Q: What does r²SCAN+rVV10 give for the (10-11) surface of InPb2Bi [P-6m2]?
A: The surface energy is 0.42 J/m².